Calculated properties

[PBE] CsMn2P2 (I4/mmm), (101) surface, 3.7 Å film (remark: doubtful): density of states N(E) averaged over approximately E_F ± 0.2 eV = 0.291 states/eV per atom, spin polarization near the Fermi level = -37.35 %
[LDA (VWN)] Ge2Ru, (111) slab, ~14 Å thick, outermost Ge replaced by Si: density of states N(E) averaged over approximately E_F ± 0.2 eV = 0.680 states/eV per atom
[optB86b-vdW] NiO (nickel monoxide) (Fm-3m), (110) surface plane, film thickness 7.4 Å (remark: not the ground state; doubtful): density of states N(E) averaged over approximately E_F ± 0.2 eV = 0.680 states/eV per atom, spin polarization near the Fermi level = -20.13 %, maximum local spin moment = 1.168 Bohr magnetons
[PW91] Heusler Co2FeIn (Fm-3m) (remark: doubtful): density of states N(E) averaged over approximately E_F ± 0.2 eV = 0.357 states/eV per atom, spin polarization near the Fermi level = 12.89 %
[r2SCAN] NbNi3 (Pmmn), (100) surface plane, film thickness 4.3 Å: density of states N(E) averaged over approximately E_F ± 0.2 eV = 0.798 states/eV per atom
[PBE] CSi4 (C2/m), (110) surface plane, film thickness 7.1 Å (remark: doubtful): density of states N(E) averaged over approximately E_F ± 0.2 eV = 0.181 states/eV per atom
[PBE] NiPdV (Imm2), (110) surface plane, film thickness 4.3 Å: density of states N(E) averaged over approximately E_F ± 0.2 eV = 1.023 states/eV per atom
[PBE] HfN3TiZr (Imm2), (010) surface plane, film thickness 4.5 Å: density of states N(E) averaged over approximately E_F ± 0.2 eV = 0.522 states/eV per atom
[PBE] Mo2NbW (Cmm2), (010) surface plane, film thickness 6.8 Å: density of states N(E) averaged over approximately E_F ± 0.2 eV = 1.016 states/eV per atom
[r2SCAN] Mg2Pb (P-3m1): density of states N(E) averaged over approximately E_F ± 0.2 eV = 0.300 states/eV per atom, mean Fermi velocity ⟨v_F⟩ = 11.18 10⁵ m/s
[rSCAN] TiNbC2 (R-3m), (11-20) surface, 9.3 Å film: density of states N(E) averaged over approximately E_F ± 0.2 eV = 0.340 states/eV per atom
[LDA] fluorite-type Al2Cu, (110) surface plane, film thickness 10.1 Å: density of states N(E) averaged over approximately E_F ± 0.2 eV = 0.330 states/eV per atom